First-principles data

RbNaMo3O10 [Pnma] / HSE06 / calculated least direct gap: 4.46 eV
Rb2Li2GeO4 [P-1] / HSE06 / static permittivity: 9.6
cubic KBH4 [F-43m] / r²SCAN+rVV10 / energy of formation: -0.45 eV/atom; vs experimental value: formation enthalpy -227 kJ/mol (cubic, 298 K)
Bi2IBr [C2/m], temperature: 600, bands: hse06, doping: 20 / r²SCAN's bands fitted to HSE06's (with spin-orbit coupling) / band gap of the bands used, in HSE06 with spin-orbit coupling, negative for an overlap: 0.03 eV
HfMoBeSi [Amm2] / LDA / energy of formation: -0.54 eV/atom
Li3AlICl5 [R3] / time-dependent LDA / main peak of electron energy loss by TDDFT: 18.6 eV
caesium tantalate (CsTaO3) [R3m] / DD-r²SCANH with spin-orbit coupling / calculated band gap: 5.36 eV
K3TlF4 [Pm-3m] / HSE06 / calculated band gap: 4.63 eV
ZrCoGeH [P4/nmm] / r²SCAN / density: 7.74 g/cm³ / energy above competing phases: -19 meV/atom / cohesive energy: 4.71 eV/atom / states at Fermi level: 0.38 per eV per atom
Li3YAs2 [P-3m1] / r²SCAN / density: 4.12 g/cm³ / energy above competing phases: -6 meV/atom / cohesive energy: 3.59 eV/atom
HfBe5 [P6/mmm] / r²SCAN / volume: 10.1 Å³/atom
Ac2MgO4 [Cmce] / PBEsol / density: 8.90 g/cm³
In2HfS5 [P-3m1] / r²SCAN+rVV10 / density: 5.01 g/cm³ / energy above competing phases: 46 meV/atom / cohesive energy: 4.53 eV/atom
InSnSbO6 [P312] / HSE06 / net moment: 0.00 μB/atom
Hg2Ta2O7 [C2/c] / r²SCAN / electronic permittivity: 5.95 / lowest optical vibration at Γ: -52 cm⁻¹ / highest vibration at Γ, with the longitudinal shift: 946 cm⁻¹
Mg4AlPS4 [I-4] / r²SCAN / energy of formation: -1.33 eV/atom
alpha-germanium monosulfide / r²SCAN+rVV10 / calculated Kane energy of the transition across the least direct gap: 0.13 eV
HgBrCl [Cmc21] / r²SCAN+rVV10 / highest vibration at Γ, without the longitudinal shift: 300 cm⁻¹ / strongest Raman line between 120 and 400 cm⁻¹: 198 cm⁻¹ / scattering efficiency of the strongest Raman line between 120 and 400 cm⁻¹: 938.2 10⁻⁹ per cm and steradian / scattering efficiency of all the Raman lines between 120 and 400 cm⁻¹, longitudinal ones aside: 1351.7 10⁻⁹ per cm and steradian / share of the strongest Raman line between 120 and 400 cm⁻¹ in the spectrum's area: 30 %
eulytine (bismuth orthosilicate) / r²SCAN / net moment: 0.00 μB/atom
In4Ga3Se3 [P-3], wavelength: 633, thickness: 10 / r²SCAN+rVV10, from the optical spectrum / plasma energy of the free electrons: 4.12 eV
LuHg2 [P6/mmm] / r²SCAN / energy of formation: -0.37 eV/atom
NaWO3 [Pm-3m] / PBEsol / net moment: 0.00 μB/atom
Cs2GeSbAs [Pbam] / HSE06 / calculated least direct gap: 1.43 eV
lanthanum disilicide (LaSi2) [P6/mmm] / r²SCAN / energy of formation: -0.66 eV/atom; vs experimental value: LaSi2 (I41/amd): formation enthalpy -183 kJ/mol (298 K)
boron nitride (BN) [Cmme] / r²SCAN+D4 / energy of formation: -1.10 eV/atom; vs experimental value: BN (phase not stated): formation enthalpy -254.4 kJ/mol (298 K)
1T-germanium(IV) sulfide / HSE06 / calculated band gap: 1.46 eV; vs experimental value: GeS2 (amorphous): optical gap 3.15 eV
Li6BeGeSi [P-6m2] / r²SCAN / net moment: 0.00 μB/atom
TlCuHfSe3 [Cmcm] / r²SCAN+rVV10 / calculated band gap: 0.70 eV
BaPtIn2 [Cmcm] / r²SCAN / net moment: 0.00 μB/atom
HgZnGeS4 [I-4] / r²SCAN / net moment: 0.00 μB/atom
Pd2PbSb [P-6m2] / r²SCAN / density: 10.59 g/cm³ / energy above competing phases: 8 meV/atom / cohesive energy: 3.76 eV/atom / states at Fermi level: 0.40 per eV per atom
LiBaSnGe [Cmcm] / PBEsol / resistivity at 300 K of a square wire 8 nm wide: 44.4 μΩ cm